Computed values

formula, system, theory, remark, segregation energy from substitutional solution in the CuAl2 bulk (negative when the solute is bound) [eV]
ruthenium substituted for aluminum at the (112)[1-10] symmetrical tilt grain boundary in theta-CuAl2, "most compressed Al substitutional site, solute coverage 1/0.83 nm⁻²", DFT (r2SCAN), "not checked against measurements; a lower, rearranged form isn't counted", -0.79